Simulation summary

compound	system	theory	remark	result
In segregated to the coincidence interface between Mo(001) and TiN(001)	solute replacing the most open Mo atom, one per 0.79 nm², 8:9 surface-cell coincidence, 45° rotation, strain on TiN -0.7% and -0.7%	DFT (r2SCAN)	not checked against measurements; an idealized interface, with no sites tried inside the TiN	dopant or impurity segregation energy, bulk Mo substitutional site as zero (negative if trapped) -0.40 eV
tungsten at the Σ11 (113)[1-10] symmetric tilt boundary of body-centered cubic Mo	0.99 nm² per solute atom	DFT (r2SCAN)	this method missed its lab check	min E_seg vs. substitutional solute in bulk Mo (E_seg < 0: segregation favored) 0.01 eV
W at the Mo(110)/TaN(0001) coincidence interface with Ta-terminated WC-type TaN	one solute per 1.05 nm² of interface, lattice-matched at 15:14 surface cells with a 0.4° twist, mismatch strain of 1.4% and -0.7% taken up by TaN	DFT-PBEsol	not checked against measurements; an idealized interface, with no sites tried inside the TaN	min E_seg vs. substitutional solute in bulk Mo (E_seg < 0: segregation favored) 0.00 eV
Ti segregated to the coincidence interface between Mo(110) and Si-terminated 3C-SiC(111)	solute on an Mo site 1.0 Å from the interface, one per 0.84 nm², 6:5 cell match, 19.5° rotation, SiC strain 2.3% and 0.2%	DFT (r2SCAN)	not checked against measurements; an idealized interface, with no sites tried inside the SiC	dopant or impurity segregation energy, bulk Mo substitutional site as zero (negative if trapped) -0.17 eV
Cu at the Mo/β-Si3N4 coincidence phase boundary, (110) plane of Mo against (0001) plane of β-Si3N4	solute replacing the most open Mo atom, one per 1.05 nm², 15:2 surface-cell coincidence, 19.5° rotation, strain on Si3N4 3.6% and 1.5%	DFT (r2SCAN)	not checked against measurements; an idealized interface, with no sites tried inside the Si3N4	dopant or impurity segregation energy, bulk Mo substitutional site as zero (negative if trapped) -0.76 eV
Zr at the Mo/SiO2 coincidence phase boundary, (110) plane of Mo against the O-terminated (0001) plane of α-quartz SiO2	one solute per 1.19 nm² of interface, lattice-matched at 17:6 surface cells with a 4.7° twist, mismatch strain of -0.9% and -4.3% taken up by SiO2	DFT-PBEsol	not checked against measurements; an idealized interface, with no sites tried inside the SiO2; the partner has distorted	min E_seg vs. substitutional solute in bulk Mo (E_seg < 0: segregation favored) -1.84 eV